Computed values

crystal  symmetry  functional  volume [Å³ per atom]
Sc$_2$SiGeO$_7$  P2$_1$, no. 4  r2SCAN  11.9
Sr3PbO5  P-43m  MACE-MPA-0 (machine-learned potential)  19.2
ordered Sc$_2$Te$_{0.25}$Se$_{0.75}$  Amm2, no. 38  HSE06  20.2
Zn2GeSi2O8  C2/m  SevenNet-l3i5 (machine-learned potential)  11.5
Sc$_3$Zr$_3$MnSb$_2$  P$\bar{6}$2m, no. 189  MACE-MPA-0 (machine-learned potential)  21.9
Pb3CdS4  Imm2  r2SCAN+rVV10  24.8
BaSeAsPO8  Cm  BLYP+D3  15.0
Fe$_5$Al$_3$  Cmmm, no. 65  PBEsol  11.1
Ni2AuInSb  P3m1  MACE-MPA-0 (machine-learned potential)  17.5
Sc$_6$Zn$_6$SnSi$_2$  C2/m, no. 12  r2SCAN  17.8
LaScAgGa  F-43m  r2SCAN+SOC  23.7
Fe3Al2Si  P63/mmc  r2SCAN  12.4